Computed values

Calculations on MnSb2F12 in P-1 with r2SCAN with spin–orbit coupling yield an anisotropy constant K of 0.013 MJ/m³ and an E$_{MAE}$ of 0.017 meV per magnetic atom.
Calculations on the Zr-Pt compound Zr$_{2}$Pt$_{3}$ in Cmcm, no. 63 with DFT-r2SCAN yield a mean Bader basin volume V$_{Bader}$ of Zr of 12.6 Å³ and a mean Bader basin volume V$_{Bader}$ of Pt of 21.6 Å³.
With DFT-r2SCAN, we obtain for the Mg-Ag-Al compound Mg$_{6}$Ag$_{2}$Al in Immm, no. 71 a spectral width of the indefinite-permittivity range of 0.00 eV and an avg. Im ε$_{inter}$ for λ from 800 to 2500 nm of 76.
Calculations on In$_{2}$O(AsO$_{4}$) in P$\bar{1}$, no. 2 with DFT-r2SCAN yield a Pugh's ductility index (B/G) of 1.96, a compressional wave velocity of 5.04 km s⁻¹, a v$_{t}$ of 2.78 km s⁻¹, an average acoustic velocity of 3.09 km s⁻¹, a θ$_{Debye}$ of 389 K and a theoretical minimum κ$_{L}$ of 1.1 W/(m K).